First-principles data

1. AlMe3 adsorbed on α-cristobalite SiO2(101) with 4.9 single silanols per nm², coverage 0.61 per nm², intact: RPA@PBEsol//r²SCAN+rVV10 (remark: not checked against measurements; counts from the monomer, though the vapour can be largely dimers) energy of adsorption, negative when adsorption is favorable -0.97 eV
2. NiCp2 adsorbed on Si(100)-(2×1), with one OH and one H on each dimer, and every OH on the same side of the row, coverage 0.85 per nm², intact: rev-vdW-DF2//r²SCAN+rVV10 (remark: not checked against measurements; at best metastable, as a reacted form is lower in r2SCAN+rVV10) energy of adsorption, negative when adsorption is favorable -0.54 eV